DFT results

* TiNbSn2As2 (space group P4mm), +4.5% biaxial strain in the (001) plane, other dimensions held: BEEF-vdW calculated energy band gap 0.00 eV
* ordered Sn0.5Ge0.5Se0.25Te0.75 (space group Pm), uniaxially strained by +1.6% along [010], zero transverse strain: r²SCAN+rVV10 calculated smallest valence-to-conduction band gap at the same k-point 0.664 eV
* Na2CsAsSe4 (space group I-42m), in the unit cell of CsNa2SbSe4: RS-DDH calculated energy band gap 2.82 eV
* NaIn2Br3 (space group C2/c), C2 order with 56% unlike pairs: DFT-PBEsol (remark: doubtful: it relaxed to a cell whose proportions differ from the given one's by over 8%) average high-frequency dielectric constant 5.622, mean long-wavelength refractive index 2.371
* SnAu5 (space group R32), +1.5% (0001) biaxial strain: DFT-HSE06 (remark: doubtful: the k-mesh, or the interpolation on it, may be too coarse) density of electronic states g(E) within roughly 0.2 eV on either side of the Fermi level 0.250 states/eV per atom, elastic strain energy 3.649 meV atom⁻¹
* ordered Sn0.5Ge1.5Pb3 (space group I-4m2), +1.5% (001) biaxial strain: DFT-PBEsol calculated energy band gap 0.00 eV
* P2O2Se (space group I4/mmm): MACE-MPA-0 (machine-learned potential) (remark: without LO-TO splitting) highest-frequency Γ mode without LO–TO splitting 400 cm-1
* Cu5Ni3 (space group P4mm): vdW-DF-cx density of electronic states g(E) within roughly 0.2 eV on either side of the Fermi level 0.922 states/eV per atom
* IrMnO4 (space group P2/m), -2% (100) biaxial strain: r²SCAN+rVV10 (remark: doubtful) total magnetic moment per atom 0.34 Bohr magnetons per atom
* VCo2Si (space group Fm-3m): DFT-PBEsol ΔHf -0.48 eV/atom
* C14H10 (space group P21): HSE06+D3 shortest bond length from H to its first coordination sphere 1.080 Å, d_max from H to its first coordination shell 1.085 Å
* SbGaSeTe2 (space group R3m): MACE-MPA-0 (machine-learned potential) (remark: doubtful: it includes the strain energy of another functional's geometry) ΔHf -0.23 eV/atom
* Zn4Cd2Se3Te3 (space group P3m1): DFT-HSE06 calculated energy band gap 0.93 eV
* NbCu (space group Pm-3m): DFT-PBEsol density of electronic states g(E) within roughly 0.2 eV on either side of the Fermi level 0.654 states/eV per atom, mean Fermi speed 4.128 10⁵ m/s
* V2Al (space group I4/mcm): DFT-r2SCAN (remark: doubtful) energy relative to the I4/mmm phase 240.5 meV atom⁻¹
* PtHfS2Se2 (space group Cm): rVV10 conduction-band effective mass 0.41 m_0
* Ba2HfOS3 (space group Immm): SevenNet-0+D3(BJ) (machine-learned potential) ΔHf -2.45 eV/atom
* MgSiN2 (space group Cm), in the unit cell of MgGeN2: DFT-PBEsol conduction-band effective mass 0.28 m_0
* Sc8BiSbTe6 (space group Fmm2), +1% uniaxial strain along [010]: DFT-r2SCAN cell length a 8.382 Å, unit cell dimension b 13.75 Å, lattice parameter c 14.51 Å, calculated density 5.784 g/cm^3, mean NN distance 2.944 Å, shortest bond length from Bi to its first coordination sphere 2.973 Å
* Sn6CuLa2 (space group Amm2), (001) biaxial strain, ε∥ = +3%, ε⊥ = 0: vdW-DF-C09 density of electronic states g(E) within roughly 0.2 eV on either side of the Fermi level 0.323 states/eV per atom
* ordered Cs0.5Rb0.5MgSb0.75As0.25 (space group I4mm): DFT-HSE06 calculated energy band gap 1.64 eV
* RuV5 (space group P4/mmm): BEEF-vdW (remark: doubtful: it includes the strain energy of another functional's geometry) ΔHf -0.20 eV/atom
* Al2AgLiSe4 (space group I-42m): DFT-PBEsol elastic constant C33 67.61 GPa, elastic constant C44 19.45 GPa, ν_VRH 0.343, longitudinal wave speed cL in a polycrystal 4.143 km s⁻¹, vt (polycrystal) 2.026 km s⁻¹, ΘD (elastic) 237.2 K
* MgC2 (space group P42/mnm), +0.75% (110) biaxial strain: GW (G0W0 from r²SCAN) calculated smallest valence-to-conduction band gap at the same k-point 5.074 eV